First-principles data

Task: estimate the EAM (force field) result for CuCoTi2 (space group P4/mmm) (remark: without LO-TO splitting).
Answer: maximum zone-center phonon frequency (no LO-TO splitting) 300 cm-1

Task: estimate the r2SCAN+D3(BJ) result for BiScSb2Te6 (space group R3m).
Answer: electron band mass 0.20 mₑ

Q: What does SevenNet-0 (machine-learned potential) give for Ru5Nb2Ta2Ti (space group P4/mmm) (at 5 gigapascals)?
A: The volume per atom is 16 Å³/atom.

Q: What does PBEsol give for ZnHgSeTe (space group P3m1)?
A: The unit cell dimension a is 4.275 Å, the unit-cell parameter c is 7.144 Å, the ρ_calc is 6.941 g/cm³ and the mean NN distance is 2.591 Å.